Computed values

r2SCAN+rVV10 predicts that a substrate-free HfO$_2$ film with a thickness of 8 cation layers, cut parallel to the (101) plane of the polar Pca21 crystal (polar axis c, with 3 HF taken up on each face per 36 Å² cell) (remark: not checked against measurements) has an energy of the crystal that it was cut from relative to the bulk monoclinic (P21/c) phase of 44.8 meV per cation.